Calculated properties

optB88-vdW//rev-vdW-DF2 run on the reaction CHOH* → CH* + OH* on Mo(111) (remark: not checked against measurements) finished: energy of reaction with all species adsorbed separately = -1.74 eV
r2SCAN+rVV10//rev-vdW-DF2 run on reaction Ru(Me-amd)2* + O* → Ru(Me-amd)* + CH3NC(CH3)(O)NCH3* on Ru(10-15), Me-amd: N,N'-dimethylacetamidinate (remark: this method puts whole depositions too far uphill) finished: energy of reaction with all species adsorbed separately = 0.79 eV